First-principles data

MoRuP (space group P-62m), (10-10) face, 15.7 Å slab; GGA-PBE; surface energy: 2.50 J/m2
rock-salt CaO (space group Fm-3m), (001) surface, 4.8 Å film; rigid-ion Morse (force field); surface energy: 0.81 J/m2; vs experimental value: CaO (Fm-3m): mean surface energy = 1.31 J/m² (heat of solution)
alpha-trititanium pentoxide, (001) face, 14.9 Å slab; GGA-PBE (remark: doubtful: it includes the strain energy of another functional's geometry); surface energy: 1.05 J/m2
germanium dioxide (GeO2) (space group I4_1/amd), (001) face, 6.8 Å slab; PET-OMAD-S (machine-learned potential); surface energy: 1.83 J/m2
tungsten phosphide (WP) (space group I4_1md), (110) face, 3.4 Å slab; GGA-PBEsol; surface energy: 2.23 J/m2
LiAg2 (space group P2/m), (001) face, 20.2 Å slab; optB86b-vdW (remark: doubtful: it includes the strain energy of another functional's geometry); surface energy: 0.88 J/m2
Ni2Al5 (space group R-3m), (11-20) face, 4.3 Å slab; GGA-PBE; surface energy: 1.34 J/m2
ThCr2Si2-type BaPd2As2, (100) face, 8.9 Å slab; GGA-PBE (remark: doubtful: it includes the strain energy of another functional's geometry); surface energy: 0.68 J/m2
AgPb (space group Pm-3m), (110) face, 7.8 Å slab; PET-OMat-S (machine-learned potential); surface energy: 0.33 J/m2
CoCu (space group P-6m2), (11-20) face, 8.6 Å slab; GGA-PBEsol; surface energy: 2.33 J/m2
costibite (cobalt antimony sulfide), (100) face, 3.6 Å slab; GGA-PBE (remark: doubtful: it includes the strain energy of another functional's geometry); surface energy: 0.60 J/m2
MoAlB MAB phase (space group Cmcm), (001) face, 7.7 Å slab; WC (remark: doubtful: it includes the strain energy of another functional's geometry); surface energy: 3.12 J/m2
ordered CdS0.5Se0.5 (space group R3m), (11-20) face, 6.3 Å slab; MACE-MPA-0 (machine-learned potential); surface energy: 0.31 J/m2
ScAgCdAl (space group F-43m), (110) face, 4.7 Å slab; SevenNet-0 (machine-learned potential); surface energy: 0.93 J/m2
orthorhombic tridymite (silica) (space group C222_1), (110) face, 4.3 Å slab; non-SCC DFTB (tight binding); surface energy: 0.71 J/m2; vs experimental value: SiO2 (phase not stated): mean surface energy = 0.3 J/m²
α-zirconium, (11-20) face, 9.7 Å slab; MEAM (force field); surface energy: 2.38 J/m2; vs experimental value: Zr (α (hcp), P63/mmc): mean surface energy = 1.9 J/m²